Computed values

crystal, space group, method, result
monoclinic Ga3InBi4, Cm, MACE-MPA-0 (machine-learned potential), ΔE_f 0.02 eV per atom
sulvanite-type Cu3TaSe4, -, rSCAN, electron effective mass 1.05 mₑ